DFT results

According to PBEsol, Gd/Ta-codoped Hf0.5Zr0.5O2 in the antipolar Pbca phase, 12.5 cation% Gd and 12.5 cation% Ta (fully relaxed Hf12Zr12Gd4Ta4O64 supercell, one special quasi-random structure) (remark: not checked against measurements) has a smallest of the three pseudocubic lattice parameters of 5.035 angstrom, an intermediate axis length of the pseudocubic unit cell of 5.090 angstrom and a largest of the three pseudocubic cell lengths of 5.248 angstrom.
At the harmonic transition-state theory on RPBE//rev-vdW-DF2 level, conversion of the ring species cyclo[CCHCHCHCH]* to cyclo[CCCHCHCH]* with release of H* onto Rh(211) shows a base-10 logarithm of the forward reaction rate constant in s⁻¹ at 200 °C of 5.5, a base-10 logarithm of the forward reaction rate constant in s⁻¹ at 300 °C of 6.8, a base-10 logarithm of the forward reaction rate constant in s⁻¹ at 400 °C of 7.8 and a log10 kb (s⁻¹ per site, unit coverages) at 300 °C of 8.5.
At the RPBE//rev-vdW-DF2 level, the reaction CH3C(CH)NCHCHNC(CH)CH3* → CH3C(CH)NCHCHN* + CH3CCH* on Al/Ni-terminated NiAl(110) shows a barrier height from the adsorbed reactant to the transition state of 1.86 eV.
According to optB88-vdW//rev-vdW-DF2, CH3C(CH)CH(a) → CH3CCH(a) + CH(a) on the tungsten (110) surface (remark: not checked against measurements) has a surface reaction energy ΔE, each adsorbate in its own cell of -1.49 eV.